Formula	Space group	Method	Hill-averaged shear modulus G<sub>H</sub> [GPa]	VRH-averaged elastic modulus E [GPa]	Elastic tensor component C<sub>11</sub> [GPa]	Elastic tensor component C<sub>12</sub> [GPa]	Elastic tensor component C<sub>13</sub> [GPa]	Elastic tensor component C<sub>33</sub> [GPa]
Sr<sub>3</sub>NbHf<sub>2</sub>O<sub>9</sub>	P4/mmm, tetragonal	SevenNet-l3i5 (machine-learned potential)	80.63	208.2	332.7	86.13	85.66	314.3